Calculated properties

HSE06 gives Fe substituting for Si in petedunnite (CaZnSi2O6) in C2/c (1 in 8) a theoretical gap between filled and empty levels of 2.249 eV, a net spin moment of the cell of 4 μB and a largest spin moment on one atom of 3.150 μB.

Stillinger-Weber (force field) gives ZnCd₇S₈ in Cm a volume of 24.2 Å³/atom.

HSE12s predicts that HfTa3WC5 in I4mm has a theoretical band gap of 0.00 eV.

PBEsol predicts that BaPbSrCaTe₄ in P2/m has a bulk modulus of 37 GPa.

optB88-vdW gives TiSbP₃ in Pm a theoretical band gap of 0.00 eV.

r2SCAN predicts that the neutral Pt self-interstitial (Ptᵢ) in Pt₃In₄ in R-3m (supercell of 28 atoms, under indium-rich conditions) has a formation energy of 1.20 eV.

PET-OMat-S (machine-learned potential) predicts that Sb₃AsAg₄Se₈ in R-3m has an elastic constant C44 of 16.87 GPa, a highest zone-centre vibration of the computed cell of 168.4 cm⁻¹, an energy of mixing from SbAgSe2 and AsAgSe2 in the R-3m structure of 5.437 meV/atom, a Poisson's ratio (Hill average) of 0.355, a longitudinal speed of sound in a polycrystal of 3.527 km/s and a transverse speed of sound in a polycrystal of 1.673 km/s.

HSE12s gives the (001) surface of Cr4SnS8 in F-43m (10.0 Å film) a net magnetic moment of 0.92 μB/atom.

r2SCAN+rVV10 gives the CsPo (11-20) surface in P6₃/mmc (9.3 Å thin film) (remark: doubtful: it includes the strain energy of another functional's geometry) a surface energy of 0.29 J/m2.

PBEsol+U gives N-site O (O(N)) (site 3 of 5) in Nb₅V₃C₃N₅ in P3m1 (dopant: O, 5%) a density of states within about 0.4 eV of the Fermi level of 0.491 states/eV per atom.

HSE06 predicts that TiMoWO9 in P4mm has a volume of 14.0 Å³/atom.

PET-OMAD-S (machine-learned potential) predicts that Ag-site Pb (PbAg) in 2H delafossite AgAlO₂ (1 out of 8) has a substitution energy of 0.38 eV.